DFT results

| compound | system | functional | remark | ΔΔE_ads vs. clean surface (positive = weaker binding) [eV] |
|---|---|---|---|---|
| CH$_2$OH on Cp-precovered Rh(111) (1.9 Cp/nm²) | supercell area of 1.57 nm² | optB88-vdW//rev-vdW-DF2 | the same calculation in rev-vdW-DF2 missed its lab check on clean surfaces; the clean surface's cell may differ in width | 0.10 |
| Ir(hfac)(CO)2 adsorbed on Ir(211) precovered with 7.7 NH per nm² | 1.82 nm² cell, hfac: hexafluoroacetylacetonate | optB88-vdW//rev-vdW-DF2 | the same calculation in rev-vdW-DF2 missed its lab check on clean surfaces; an adsorbed state may be short-lived; it may split as it lands; it binds differently on the clean surface | 2.37 |
| H2 adsorbed on Mo(321) precovered with 7.2 Cl per nm² | 1.11 nm² cell | RPBE//rev-vdW-DF2 | the same calculation in rev-vdW-DF2 missed its lab check on clean surfaces; it may split as it lands | 0.22 |
| Ru(CH2CHCHCH2)(PhEt) adsorbed on Ru(0001) precovered with 10.1 H per nm² | 1.59 nm² cell, PhEt: ethylbenzene | optB88-vdW//rev-vdW-DF2 | the same calculation in rev-vdW-DF2 missed its lab check on clean surfaces; an adsorbate's ring lies on the surface, and has nearly left its metal; a bond is so stretched that an adsorbate may be little more than its pieces; the search may have missed a lower arrangement of the layer | 0.66 |